| Compound | Case | Functional | Remark | Result |
|---|---|---|---|---|
| amorphous 5:1:6 indium-gallium-zinc oxide | Zn atom (bonded to 5 O; 3.63 Å from the defect) at an O vacancy holding one H (charge -1; as H on metal; the missing O was bonded to 1 In, 1 Ga and 2 Zn; nearest metals Ga at 1.5 Å, Zn at 1.9 Å, In at 2.0 Å, Zn at 2.7 Å and Zn at 2.8 Å) | r²SCAN | not checked against measurements; a learned potential made the glass; it may ionize in a larger cell; metals trap two of the electrons, and in HSE06 such forms are almost never as stable as charge +1; without the cell's charged background, about 0.2 eV higher per unit of positive charge; with the core hole its sign may differ | initial-state Zn 1s binding-energy shift (relative to its element's mean in the defect-free film) 0.11 eV; initial-state Zn 1s binding-energy shift (relative to the same atom without the defect) 0.16 eV |
| GaSb (F-43m) with Zn on 3.12% of the Ga sites (5.5×10²⁰ cm⁻³) | periodic array of neutral dopants, at the undoped r2SCAN+rVV10 lattice, no spin-orbit coupling | LAK on r²SCAN geometries | not checked against measurements | dopant scattering potential for holes (rms matrix element times cell volume, between states 0.52 Å⁻¹ apart and 0.30 eV from the band edge) 48 eV Å³ |
| monoclinic zirconia | Ta substituting for Zr adjacent to La substituting for Zr (Ta(Zr)–La(Zr)), charge +1, spin 1/2, about C1 symmetry, nucleus: O with 3 Zr at 2.06 to 2.16 Å, 2.79 Å from the atom with the most spin | PBEsol on HSE06 geometries | a lower, rearranged state exists | isotropic ¹⁷O hyperfine coupling a -2.49 MHz; axial ¹⁷O hyperfine coupling b (A∥ = a + 2b) -5.48 MHz; net spin on the atom (in its Voronoi cell) 0.034 electrons |
| amorphous In-Ga oxide (In:Ga = 1:2) | Ga atom (bonded to 4 O; to 5 O without the defect; 2.30 Å from the defect) at an O vacancy with one H 2.3 Å away (charge -1; as H on metal; the missing O was bonded to 1 In and 3 Ga; the metals nearest to the vacant site are Ga at 1.6 Å, Ga at 1.7 Å, Ga at 2.3 Å, In at 2.7 Å and Ga at 3.3 Å) | HSE06 on r²SCAN geometries | such values missed their lab check; a learned potential made the glass; metals trap two of the electrons, and in HSE06 such forms are almost never as stable as charge +1 | quadrupole coupling C_Q of ⁷¹Ga 32.1 MHz |
| neutral Y atom interacting with a neutral Sn atom in vacuum | head-on impact, CM-frame energies, lowest electronic state obtained | scalar-relativistic CCSD(T) | not checked against measurements | distance of closest approach (at 1000 eV) 0.696 Å; distance of closest approach (at 3000 eV) 0.4903 Å |
| diamond-cubic germanium | substitutional S atom adjacent to a substitutional B atom (S(Ge)–B(Ge)), at the measured lattice, charge 0, spin 1/2, about Cs symmetry, nucleus: S with 1 B at 2.01 Å and 2 Ge at 2.46 Å, part of the defect, 2.96 Å from the atom with the most spin | r²SCAN on HSE06 geometries | - | quadrupole coupling eQVzz/h of ³³S 20.9 MHz; net spin on the atom (in its Voronoi cell) 0.118 electrons |
| CH3O adsorbed on the (211) face of rhodium after preadsorption of 1.7 C5H4CH3 groups per nm² | supercell area of 1.78 nm² | r²SCAN+rVV10//rev-vdW-DF2 | the same calculation in rev-vdW-DF2 missed its lab check on clean surfaces; the layer has a lower arrangement that the search missed; the slab's lower magnetic state isn't used | formation energy (against CH4(g), H2O(g) and H2(g)) 0.47 eV |
| cassiterite (SnO2) | Re on Sn's site, net spin 1 μB at charge +2 and 2 μB at charge +1 | HSE | such values missed their lab check | relaxation energy (charge +2, from the geometry of charge +1) 0.86 eV; Huang Rhys factor (charge +2, from the geometry of charge +1) 15; effective phonon energy (charge +2, along the +2/+1 configuration coordinate) 50 meV; relaxation energy (charge +1, from the geometry of charge +2) 0.82 eV; Huang Rhys factor (charge +1, from the geometry of charge +2) 15; effective phonon energy (charge +1, along the +2/+1 configuration coordinate) 48 meV |
| diamond(100)-2×1, clean, symmetric-dimer model | reacted SiMe3(NMe2) (split into C4H12NSi (on C) and CH3 (on C)), coverage = 0.99/nm2 | r²SCAN on r²SCAN+rVV10 geometries | other products may be lower | shift of the vacuum level by the adsorbate (relative to the adsorbate-free surface) -1.30 eV |
| monoclinic hafnium oxide | vacant O site adjacent to Ti substituting for Hf (Vac(O)–Ti(Hf)), O site surrounded by 3 Hf atoms averaging 2.08 Å away, m_tot(q = 0) = 2 μB, m_tot(q = -1) = 1 μB, q = -1 not in its ground-state configuration | r²SCAN | the spin is unsure | mass-weighted displacement ΔQ between the charge states (0/-1) 3.12 amu^½ Å; largest displacement of an atom between the charge states (0/-1) 0.17 Å |
| amorphous GaZnO_x (Ga/Zn = 5/1) | O atom (bonded to 3 Ga at 1.81 to 1.93 Å), quenched, defect-free, sample ID 5 | LAK on r²SCAN geometries | such values missed their lab check; a learned potential made the glass | quadrupole coupling C_Q of ¹⁷O 5.10 MHz |
| the reaction Ru(dmpd)2(g) + H2(g) → Ru(s) + 2 Hdmpd(g) | Hdmpd: 2,4-dimethyl-1,3-pentadiene, dmpd: 2,4-dimethylpentadienyl | ωB97M-V with measured sublimation enthalpies | this method missed its lab check | reaction enthalpy at 298 K -1.52 eV |